First-principles data

Compound & Symmetry & System & Functional & Remark & Unpaired electrons (charge -3) \\
\hline
ZrHfO4 & Cmmm & tungsten substituting for zirconium (W_Zr) & r2SCAN meta-GGA & the spin is unsure & 1 \\